Computed values

PET-OMat-S (machine-learned potential) predicts that LuRhH₆ (R3̄m, #166) has a formation energy per atom of -0.35 eV per atom.
SCAN+rVV10 gives W₃Sn (Pm3̄n, #223) a formation energy per atom of 0.38 eV per atom.